First-principles data

Hf2Si2Ti (P4/mbm) | PBEsol | N(E) within ~0.4 eV of EF 0.782 states/eV per atom
AuGa2Sc4Zn (R-3m), neutral V_{Sc} (next to 3 Au, 4 Ga and 1 Zn), 32-atom cell | PBEsol | N(E) within ~0.4 eV of EF 0.683 states/eV per atom